Compound & Symmetry & Case & Theory & Remark & Result \\
\hline
Ge-alloyed polar Pca2₁ ZrO$_2$ with Ge on 6.25% of cation sites & - & (111) film, +1% biaxial strain, Zr$_{30}$Ge$_2$O$_{64}$ SQS cell, single domain, axis 1 = long axis, axis 3 ∥ P (fluorite reference) & r2SCAN meta-GGA & not checked against measurements & piezoelectric constant e33 -1.88 C/m²; piezoelectric constant e31 -2.89 C/m²; piezoelectric constant e32 -2.14 C/m²; piezoelectric constant e15 -0.54 C/m²; piezoelectric constant e24 0.97 C/m² \\
gaseous InF(NH2)2⁻ & - & doublet, anion of: diamidofluoroindium & ωB97X-D3(BJ) & - & In-F distance 2.065 Å; In-N distance (center to ligand) 2.130 Å; smallest F-In-N angle 101 degrees; largest F-In-N angle 108 degrees; N-In-N angle 108 degrees \\
diamond cubic Si & Fd-3m & interstitial Zn, charge +1, 1 unpaired electron, no free-carrier scattering, 1e20 defects/cm³ & r²SCAN + T-matrix and Boltzmann transport & this method missed its lab check on dopants that give free carriers; leaves out scattering by the defect's spin or reorientation & lattice thermal conductivity at 300 K (with only the defect's force-constant change, as if it had no mass) 128 W/(m K) \\
amorphous Ga$_2$O$_3$ & - & Ga atom (with a share of the trapped electrons; neighbours O at 1.99, 2.02, 2.13 and 2.26 Å; nearest metal Ga at 2.45 Å; 1.45 Å from the defect) at an O vacancy (charge 0; the missing O was bonded to 3 Ga; nearest metals Ga at 1.4 Å, Ga at 1.5 Å, Ga at 2.3 Å, Ga at 3.2 Å and Ga at 3.6 Å) & r2SCAN meta-GGA & a learned potential made the glass & gain of s electrons in the atom's sphere (relative to the same atom without the defect) 0.17 \\
amorphous InGaZnO$_4$ quenched at 270 K/ps & - & Zn atom (bonded to 5 O; 3.55 Å from the defect) at interstitial H (charge +1; as a hydroxyl; nearest metals Ga at 2.3 Å, In at 2.5 Å, Ga at 2.5 Å, Zn at 2.6 Å and Ga at 2.7 Å) & r2SCAN meta-GGA & not checked against measurements; a learned potential made the glass; without the cell's charged background, about 0.2 eV higher per unit of positive charge; with the core hole its sign may differ & initial-state Zn 1s binding-energy shift (relative to its element's mean in the defect-free film) 0.28 eV; initial-state Zn 1s binding-energy shift (relative to the same atom without the defect) 0.09 eV \\
rutile SnO2 & P42/mnm & Nb on Sn's site & r2SCAN meta-GGA & - & distance from the Nb atom to its nearest neighbour, O (charge 0) 2.03 Å; displacement of the Nb atom from the lattice site (charge 0) 0.01 Å \\
gas-phase dissociation 4-MeOC6H4NH2 → C6H6N (SMILES Nc1cc[c]cc1) + OCH3 & - & parent molecule: 4-methoxyaniline & ωB97M-V//ωB97X-D3(BJ) & not checked against measurements & bond dissociation energy at 0 K 4.30 eV \\
aqueous deprotonation with ligand loss [VOCl(H$_2$O)$_4$]⁺ → [VOCl(OH)(H$_2$O)$_2$] + H$_2$O + H⁺ & - & - & ωB97M-V/SMD//B3LYP-D4 with no outer waters and a literature proton hydration energy & this method missed its lab check; the method's mean absolute error on like measurements is 4.1 log units & pKa at 25 °C -0.1; standard Gibbs energy of reaction at 25 °C -0.6 kJ/mol \\